DFT results

compound	space group	case	functional	remark	defect density threshold for 10% suppression of κ$_{ph}$ at T = 300 K [cm⁻³]	defect density threshold for 50% suppression of κ$_{ph}$ at T = 300 K [cm⁻³]
4H-SiC	P63mc	Ga on C's site, 4H polytype, hexagonal (h) C site, charge -1, no free-carrier scattering, averaged over directions	HSE06 (partly with r2SCAN force constants) + T-matrix and Boltzmann transport	the same calculation in r2SCAN missed its lab check on dopants that give free carriers; the defect's scattering is probably a little low	1.7e+18	4.5e+19